Computed values

actinium oxyfluoride (AcOF) (F-43m, #216) | r2SCAN+rVV10 | e33,max 0.81 C/m² | highest longitudinal piezoelectric charge constant 8.4 pC/N | highest longitudinal piezoelectric g constant 68.6 mV m/N | maximum shear-mode piezoelectric charge coefficient 14.6 pC/N | dh 0.0 pC/N | maximum thickness-extensional electromechanical coupling k_t² 3.1 %
actinium nitride (AcN) (P63mc, #186) | r2SCAN+rVV10 | e33,max 1.56 C/m² | highest longitudinal piezoelectric charge constant 67.1 pC/N | highest longitudinal piezoelectric g constant 258.4 mV m/N | maximum shear-mode piezoelectric charge coefficient 72.0 pC/N | dh 16.3 pC/N | maximum thickness-extensional electromechanical coupling k_t² 17.9 %